* Cu8GeS6 [Pna21]: TASK calculated difference between the minimum direct gap and the fundamental gap with the TASK functional 0.00 eV
* BaYAgTe3 [Cmcm, No. 63]: TASK calculated difference between the minimum direct gap and the fundamental gap with the TASK functional 0.31 eV
* GaAlTe3 [Cc, No. 9]: TASK calculated difference between the minimum direct gap and the fundamental gap with the TASK functional 0.29 eV
* rubidium metatitanate [Cmce, No. 64]: TASK calculated difference between the minimum direct gap and the fundamental gap with the TASK functional 0.01 eV